Simulation summary

harmonic transition-state theory on r2SCAN+rVV10//rev-vdW-DF2 predicts that B-precovered Mo(110) (23.2 × 10¹⁴ B cm⁻²): N2* → 2 N* (1.12 nm² cell) (remark: the same calculation in rev-vdW-DF2 missed its lab check on clean surfaces' barriers) has a log10 of the rate constant of the forward reaction in s⁻¹ at 200 °C of 11.2, a log10 of the rate constant of the forward reaction in s⁻¹ at 300 °C of 11.6, a log10 of the rate constant of the forward reaction in s⁻¹ at 400 °C of 11.8, a log₁₀(k_−1/s⁻¹), reverse step, per site with θ = 1 for each reacting adsorbate, T = 300 °C of -9.4 and a log10 of the reaction probability per gas-surface collision at 300 °C of -3.6.